{"compound": "Rh₂CaGeP", "space_group": "#107", "system": "on the lattice of BaRh2GeP", "method": "BEEF-vdW", "calculated E_g [eV]": 0.00}
{"compound": "RhAsTe", "space_group": "#198", "system": "on the lattice of RhAsSe", "method": "HSE", "calculated E_g [eV]": 1.04}
{"compound": "AuAlS2", "space_group": "P42/m", "method": "evGW@r²SCAN", "calculated E_g [eV]": 4.66}
{"compound": "SnHfO₄", "space_group": "#119", "system": "+0.8% biaxial strain in the (110) plane", "method": "M08-SO", "calculated E_g [eV]": 7.63}